{"formula": "alpha-CsCl", "sg": "Pm-3m", "case": "ion: Cl, by: vacancy, directions: 3", "xc": "r²SCAN+rVV10 (on a learned potential's structures, which DFT didn't relax again where its forces were small, with any size correction from that potential's own relaxations)", "migration barrier for Cl by vacancies in all three directions [eV]": 0.54}